Calculated properties

| formula | symmetry | functional | volume [A^3/atom] |
|---|---|---|---|
| CuAgIr4 | Amm2 | PET-OMat-S (machine-learned potential) | 14.6 |